Computed values

low-cristobalite SiO2(101) with 4.9 single silanol groups per square nanometre, reaction O-H* + Ni(dmamp)2 → O-Ni(dmamp)* + Hdmamp (first ligand exchange; dmamp = 1-dimethylamino-2-methyl-2-propoxo), 1.63 nm² simulation cell | r²SCAN+rVV10 | Bader charge on the reacting H atom in the transition state 0.62 e | Bader charge on the reacting Ni atom in the transition state 1.22 e | Bader charge on the reacting N atom in the transition state -1.04 e
antipolar orthorhombic (Pbca) Hf0.5Zr0.5O2 with Ho on 6.25% of the cation sites and compensating vacancies on 1.56% of the O sites, stress-free, one quasi-random Hf15Zr15Ho2O63 cell | r²SCAN+rVV10 | average QTAIM atomic charge of Ho 2.19 e | average QTAIM atomic charge of Hf 2.73 e | average QTAIM atomic charge of Zr 2.69 e | average QTAIM atomic charge of O -1.36 e
pristine Ir(111), ordered monolayer of the alkyne C8H6 (R-C≡CH → RCC* + ½ H2, R = phenyl), areal density 3.93 nm⁻², 2-molecule supercell | r²SCAN+rVV10 on rev-vdW-DF2 geometries (remark: not checked against measurements; a thicker slab probably binds a little more strongly) | energy change per molecule on reaction of the gas with the uncoated surface (negative if energy is released) -2.35 eV
the gas-phase protolysis Ti(NH2)3Br + NH3 → Ti(NH2)4 + HBr | ωB97X-D3(BJ) | distance between the Ti and Br atoms of the reacting bond in the first reactant 2.39 angstrom | Mayer bond index for the Ti-Br bond that reacts in the first reactant 0.95 | Hirshfeld partial charge on the Ti atom of the first reactant 0.52 e | reacting H-N bond distance in reactant 2 1.01 angstrom | MBO(H–N) for the reacting bond in the second reactant 1.00
gas-phase reaction SiCl(CH3)3 + Si(OSiH3)3 → Si(CH3)3 + SiCl(OSiH3)3, second reactant: a molecular model of an E′ centre, which is a threefold Si with an unpaired electron; surface modeled: silica | ωB97M-V//ωB97X-D3(BJ) (remark: not checked against measurements) | reaction Gibbs free energy (T = 100 °C, p = 1 bar) -2.9 kJ mol⁻¹ | reaction Gibbs free energy (T = 200 °C, p = 1 bar) -2.2 kJ mol⁻¹ | reaction Gibbs free energy (T = 300 °C, p = 1 bar) -1.5 kJ mol⁻¹ | reaction Gibbs free energy (T = 400 °C, p = 1 bar) -0.7 kJ mol⁻¹
surface reaction AlH(CH3)2I* → AlH(CH3)I* + CH3* on η2 CuAl(001) (Al/Cu termination, b < c < a setting) | rev-vdW-DF2 (remark: the saddle is mainly another motion than the bond's breaking) | Al-C separation at the saddle point for the dissociating bond 3.35 angstrom | magnitude of the TS imaginary frequency with the slab atoms held fixed 27 cm-1 | net Bader charge on the adsorbate in the activated complex -0.82 e | zero-point vibrational energy correction to the forward reaction barrier -0.02 eV
HfO2-covered Si(001), Si atom (bonded to 1 O at 1.60 Å and 3 Si at 2.33 to 2.53 Å; bonded to the added O; 0.5 Å into the Si from the interface) at a Si dangling bond (backed by three Si) with added O (charge -1; 0.1 Å into the amorphous HfO2 from the interface) in a stack | HSE06 ΔSCF (remark: atoms' shifts narrowly missed their lab check; one small model of the interface; the frozen core made Si's shifts 12% too large in test molecules) | defect-induced shift in the Si 2p binding energy of the same atom 0.35 eV
atomic O adsorbed on Mo(321) precovered with 1.2 C6H6 per nm², 1.67 nm² cell | rev-vdW-DF2 | shortest O–Mo bond length between adsorbate and surface 1.90 angstrom
water-induced splitting of the Si–N linkage of SiF3-NHSiH3 (a molecular model of silicon nitride) in aqueous media, 1 M etchant, no further explicit water, associative path | PBE0-D3(BJ)/SMD//B3LYP-D4 (remark: this method missed its lab check; the change with temperature is unreliable; ωB97M-V's Si-N barriers are far below those from measured etch rates) | log10 of the Eyring rate constant per bond (s⁻¹) in pure water at 80 °C -2.5 | log10 of the Eyring rate constant per bond (s⁻¹) in pure water at 160 °C -0.5
IrCl(CO)3 adsorbed on the H-precovered (7.8 nm⁻²), Al/Ir-terminated IrAl(110) surface, periodic surface cell of 1.02 square nanometres | rev-vdW-DF2 (remark: a bond is so stretched that an adsorbate may be little more than its pieces; an adsorbed state may be short-lived) | shortest Ir–Al bond length between adsorbate and surface 2.61 angstrom | d_min(Ir_ads-Ir_surf) 2.80 angstrom | shortest C–Ir bond length between adsorbate and surface 2.05 angstrom | shortest Cl–Ir bond length between adsorbate and surface 2.52 angstrom | shortest Cl–Al bond length between adsorbate and surface 2.57 angstrom | max. Ir-C bond length (adsorbate) 2.02 angstrom
amorphous gallium zinc oxide with an atomic Ga:Zn ratio of 1:1, Ga atom (bonded to 4 O; 3.60 Å from the defect) at interstitial H (charge +1; as a hydroxyl; nearest metals Ga at 2.4 Å, Zn at 2.4 Å, Ga at 3.0 Å, Zn at 3.1 Å and Zn at 3.5 Å) | r2SCAN (remark: not checked against measurements; a learned potential made the glass; without the cell's charged background, about 0.2 eV higher per unit of positive charge; with the core hole its sign may differ) | Ga 1s XPS binding energy shift (initial-state approximation) referenced to the mean of all Ga sites in the defect-free film -0.23 eV | initial-state gallium 1s core-electron binding energy minus that of the same atom without the defect 0.01 eV
zinc-blende GaAs (F-43m), C on As's site next to S on As's site, charge 0, atom: S with 4 Ga at 2.45 to 2.69 Å, part of the defect | PBEsol ΔSCF on r²SCAN geometries (remark: such values missed their lab check, which had only other elements; one k-point can split like atoms by about 0.3 eV) | ΔEB(S 2p) relative to S_As (q = +1) -0.35 eV
an extra V atom in amorphous Ni60Nb40, relaxed from the largest voids, mean over sites | r2SCAN (remark: this method missed its lab check; a learned potential made the glass; single hops understate the barrier to diffusion) | minimum migration energy for one hop 1.23 eV
sandwich of non-crystalline SiO2 between molybdenum (110) slabs enriched in oxygen by 1.8 atoms per nm², Mo atom (bonded to 1 C at 1.96 Å, 1 O at 2.22 Å and 6 Mo at 2.58 to 3.31 Å; bonded to the added C; in the electrode's outer plane) at interstitial C (0.3 Å outside the electrode's outer plane) in a stack | LAK ΔSCF on r²SCAN geometries (remark: atoms' shifts narrowly missed their lab check; one small model of the interface; the stack has a lower, rebuilt form) | defect-induced shift in the Mo 3d binding energy of the same atom 0.30 eV
a 6-layer stack of WSe2 in AbA BcB CaC BcB CaC BcB stacking, sites lettered from the bottom, anions in capitals | LDA (remark: not checked against measurements) | out-of-plane distance between the interfacial atomic planes of layers 1 and 2 from the bottom 3.076 angstrom | out-of-plane distance between the interfacial atomic planes of layers 2 and 3 from the bottom 3.086 angstrom | out-of-plane distance between the interfacial atomic planes of layers 3 and 4 from the bottom 3.089 angstrom | out-of-plane distance between the interfacial atomic planes of layers 4 and 5 from the bottom 3.087 angstrom | out-of-plane distance between the interfacial atomic planes of layers 5 and 6 from the bottom 3.077 angstrom
amorphous gallium zinc oxide with an atomic Ga:Zn ratio of 2:1, Ga atom (bonded to 4 O; 3.63 Å from the defect) at an O vacancy (charge 0; the missing O was bonded to 2 Ga and 1 Zn; nearest metals Ga at 1.4 Å, Ga at 1.7 Å, Zn at 2.3 Å, Ga at 3.1 Å and Ga at 3.1 Å) | LAK on r²SCAN geometries (remark: such values missed their lab check; a learned potential made the glass) | ⁷¹Ga quadrupolar coupling constant C_Q -17.2 MHz
melt-quenched amorphous InGaZnO4 (quench rate 3 K/ps), O atom (bonded to 2 In and 1 Ga; 2.87 Å from the defect) at interstitial H (charge +1; as a hydroxyl; nearest metals Ga at 2.5 Å, In at 2.7 Å, Ga at 2.9 Å, In at 3.1 Å and Zn at 3.1 Å) | r2SCAN (remark: such values missed their lab check; a learned potential made the glass) | C_Q (e²qQ/h) of ¹⁷O 5.17 MHz | asymmetry parameter η of the electric field gradient tensor 0.25
amorphous oxide with a metal composition of In:Ga:Zn = 1:1:2, O atom (bonded to 1 In and 3 Zn; to 2 In and 2 Zn without the defect; 2.94 Å from the defect) at interstitial H (charge +1; as a hydroxyl; nearest metals Zn at 2.4 Å, Zn at 2.4 Å, Zn at 2.5 Å, In at 2.7 Å and Zn at 2.8 Å) | r2SCAN (remark: such values missed their lab check; a learned potential made the glass; includes a lasting rearrangement of the glass) | C_Q (e²qQ/h) of ¹⁷O 3.79 MHz | asymmetry parameter η of the electric field gradient tensor 0.43
amorphous oxide with a metal composition of In:Ga:Zn = 1:3:2, O atom (bonded to 2 Ga and 1 Zn; to 2 Ga and 2 Zn without the defect; 2.90 Å from the defect) at an O vacancy (charge +2; the missing O was bonded to 2 Ga and 1 Zn; nearest metals Ga at 1.9 Å, Zn at 2.6 Å, Ga at 2.6 Å, Ga at 3.3 Å and Zn at 3.4 Å) | r2SCAN (remark: not checked against measurements; a learned potential made the glass; without the cell's charged background, about 0.2 eV higher per unit of positive charge; with the core hole its sign may differ) | O 1s XPS binding energy shift (initial-state approximation) referenced to the mean of all O sites in the defect-free film 0.15 eV | initial-state oxygen 1s core-electron binding energy minus that of the same atom without the defect -0.31 eV
amorphous In-Zn oxide (In:Zn = 5:1), Zn atom (neighbours O at 1.95, 2.00 and 2.07 Å; H at 1.65 Å; nearest metal In at 3.10 Å; 1.65 Å from the defect) at an O vacancy holding two H (charge 0; as two H on metals; the missing O was bonded to 2 In and 1 Zn; nearest metals Zn at 2.0 Å, In at 2.2 Å, In at 2.5 Å, Zn at 2.7 Å and In at 3.5 Å) | HSE06 on r²SCAN geometries (remark: such values missed their lab check; a learned potential made the glass; includes a lasting rearrangement of the glass) | electric quadrupole interaction constant C_Q(⁶⁷Zn) 13.4 MHz | asymmetry parameter η of the electric field gradient tensor 0.40
bare Rh(111), ordered monolayer of the amine C12H27N (R-NH2 → RNH2*, R = dodecyl), 4.6 molecules per nm², 2 per cell | BEEF-vdW on rev-vdW-DF2 geometries (remark: not checked against measurements) | energy change per molecule on reaction of the gas with the uncoated surface (negative if energy is released) -1.36 eV | bare-surface work function Φ0 5.36 eV
gas-phase abstraction Sc(Me-amd)3 + CH3 → Sc(CH3NC(CH2)NCH3)(Me-amd)2 + CH4, Me-amd: N,N'-dimethylacetamidinate | transition-state theory with Eckart tunneling on ωB97M-V//ωB97X-D3(BJ) (remark: not checked against measurements) | log₁₀ of the second-order rate constant (cm³ molecule⁻¹ s⁻¹) in the infinite-pressure limit at 100 °C -18.3 | log₁₀ of the second-order rate constant (cm³ molecule⁻¹ s⁻¹) in the infinite-pressure limit at 200 °C -17.4 | log₁₀ of the second-order rate constant (cm³ molecule⁻¹ s⁻¹) in the infinite-pressure limit at 300 °C -16.7 | log₁₀ of the second-order rate constant (cm³ molecule⁻¹ s⁻¹) in the infinite-pressure limit at 400 °C -16.2
hydroxylated hexagonal La2O3(0001) (10.0 OH nm⁻²), reaction O-Ti(NMe2)3* + H2O → O-Ti(NMe2)2(OH)* + HNMe2 (co-reactant's ligand exchange; following O-H* + Ti(NMe2)4 → O-Ti(NMe2)3* + HNMe2; the grafted Ti is bonded to one O and one OH of the surface), 1.20 nm² simulation cell | HSE06-D3(BJ)//r²SCAN+rVV10 (remark: not checked against measurements) | precursor-state adsorption energy before reaction (negative = bound) -0.63 eV | E(separated products) − E(separated reactants) -0.43 eV | reaction energy from separated reactants to separated products, best site found -0.62 eV | ΔE_rxn from the separated reactants to the adsorbed products, prior to desorption -0.61 eV | ΔE_des of the gaseous product 0.18 eV
Al(CH3CH(CH2)CH3)I adsorbed on Al/Cu-terminated θ-CuAl2(101) | optB88-vdW//rev-vdW-DF2 (remark: the same calculation in rev-vdW-DF2 missed its lab check) | ΔE_form (ref. Al(s), CH4(g), HI(g), H2(g)) 0.13 eV